First-principles data

Q: What does r2SCAN+rVV10 on r2SCAN geometries give for the recoil ejection of SiCl from the surface of H/Si(111) (initially one H atop each surface Si) with 5.2 × 10¹⁴ cm⁻² of the H replaced by Cl (kick along the outward normal to the group SiCl as a whole, which has 3 Si-Si bonds to the surface and whose Si lies 2.07 Å below the highest atom, 1.15 nm² cell at 0 K) (remark: the same calculation in r2SCAN missed its lab check on differences between elements' cohesive energies)?
A: The frozen-geometry removal energy E_rem of neutral SiCl is 6.48 eV.